First-principles data

transition-state theory on rev-vdW-DF2//r2SCAN+rVV10 gives the reaction [C2F3O2]* + Ru(tmm)(CO)3 → [C2F3O2]Ru(tmm)(CO)2* + CO (Ru(tmm)(CO)3 = tricarbonyl(trimethylenemethane)ruthenium) at a full inhibitor layer of CF3COOH (bound by CF3COOH → C2O2F3* + ½ H2; 6.1 per nm²) on clean Cu(111) surface (1.48 nm² supercell, gas pressure 10 Pa) (remark: not checked against measurements; a higher saddle may lie on the way; a spectator ligand has slipped on or left its metal; with estimated vibrations) a log10 of the net rate per site in s⁻¹ at 150 °C, ignoring competing reactions of -32.1, a log10 of the net rate per site in s⁻¹ at 250 °C, ignoring competing reactions of -26.2 and a log10 of the net rate per site in s⁻¹ at 350 °C, ignoring competing reactions of -22.1. transition-state theory on optB88-vdW//r2SCAN+rVV10 predicts that tricarbonyl(trimethylenemethane)ruthenium adsorbed on a full inhibitor layer of 1,2-ethanedithiol (bound by ethanedithiol → C2H5S2* + ½ H2; 3.4 per nm²), less one molecule per cell, on bare TiN(100) (1.78 nm² cell) (remark: not checked against measurements; the reference layer relaxed to a lower form; with estimated vibrations) has an Arrhenius parameter Ea of molecular desorption at 250 °C of 1.02 eV, a log10 of the molecular desorption rate constant in s⁻¹ at 150 °C of 7.2, a log10 of the molecular desorption rate constant in s⁻¹ at 250 °C of 9.6 and a log10 of the molecular desorption rate constant in s⁻¹ at 350 °C of 11.1.